Within optPBE-vdW, an Au-for-Cu substitution in GdAgCu₄ [F-43m] (site fraction 1/16) is found to have a density of states within about 0.4 eV of the Fermi level of 0.525 states/eV per atom, a spin polarisation near the Fermi level of -16.99 %, a net spin moment of the cell of 28.73 μB and a largest spin moment on one atom of 6.802 μB.
Within TASK, Bi₃SbS₃Te₃ [Cm] is found to have a theoretical widest gap near the Fermi level of 0.837 eV and a theoretical gap between filled and empty levels of 0.837 eV.
A Fe-for-Pt substitution (site 3 of 3) in Y₂TaPt₄Ge₃ [C222] (site fraction 1/12) was studied in r²SCAN, where its density of states within about 0.4 eV of the Fermi level equals 0.586 states/eV per atom.
The (101) surface of TiNb4Mo5 [P4/mmm] (12.5 Å film) was studied in BEEF-vdW, where its work function equals 3.99 eV.
Within HSE, a P-for-N substitution (next to 6 Ta) in Ta₃MoN₂ [P3m1] (site fraction 1/8) is found to have a density of states within about 0.4 eV of the Fermi level of 0.407 states/eV per atom.
Within DFT-LDA, an As-for-Si substitution (site 9 of 9) in ordered Ge₀.₄₃₇₅Si₀.₅₆₂₅ [Cm] (site fraction 1/27) (remark: doubtful: the result may owe much to the strain of another method's geometry) is found to have a theoretical widest gap near the Fermi level of 0.389 eV.
An Al-for-Ni substitution in LaNiO₃ [R-3c] (site fraction 1/8) was studied in r²SCAN, where its spin polarisation near the Fermi level equals 93.48 %, its net spin moment of the cell equals 7 μB and its largest spin moment on one atom equals 1.197 μB.
Within HSE, the (100) surface of BaGa3Al [I4mm] (11.4 Å film) (remark: doubtful) is found to have a density of states within about 0.2 eV of the Fermi level of 0.403 states/eV per atom.
In experiments on MnCo2Si (Fm-3m), the ordered moment is 3.6 μB (L21, for Mn). Within AM05, L21 MnCo₂Si is found to have a density of states within about 0.4 eV of the Fermi level of 0.411 states/eV per atom, a spin polarisation near the Fermi level of 54.54 % and a largest spin moment on one atom of 2.930 μB.
Within GGA-PBEsol, the (001) facet of Sc₆Ru₅Sn [Immm] (13.5 Å thin film) is found to have a density of states within about 0.2 eV of the Fermi level of 0.734 states/eV per atom.
Within r²SCAN, a C-for-N substitution (site 2 of 2) in Hf₄CrN₃ [P6₃/mmc] (dopant: C, 5.56%) is found to have a density of states within about 0.4 eV of the Fermi level of 0.372 states/eV per atom, a spin polarisation near the Fermi level of 24.51 %, a net spin moment of the cell of 16.5 μB and a largest spin moment on one atom of 3.025 μB.
A neutral missing N atom (site 1 of 7) in GaAl₇N₇As [Pm] (periodic cell with 32 atoms) was studied in GGA-PBEsol, where its theoretical gap between filled and empty levels equals 0.000 eV.
Within HSE, a neutral Zn vacancy (site 2 of 5) in MgZn5O6 [Pm] (24-atom cell) is found to have a theoretical widest gap near the Fermi level of 1.847 eV, a theoretical gap between filled and empty levels of 0.223 eV, a net spin moment of the cell of 2 μB and a largest spin moment on one atom of 0.539 μB.
A (0001) film of Co2Si3 (about 9 Å thick, with Ge for the outermost Si) was studied in HSE, where its theoretical band gap equals 0.00 eV.
Within r²SCAN, a Ge-for-Si substitution in ordered Mg₁.₅Zn₀.₅SiO₄ [P-3m1] (site fraction 1/6) is found to have a substitution energy of 3.62 eV.
Within HSE, neutral antisite Mn on the Au sublattice (site 2 of 3) in MnAu₇ [I4/mmm] (periodic cell with 32 atoms) is found to have a density of states within about 0.4 eV of the Fermi level of 0.255 states/eV per atom, a spin polarisation near the Fermi level of 2.36 %, a net spin moment of the cell of 4.439 μB and a largest spin moment on one atom of 4.628 μB.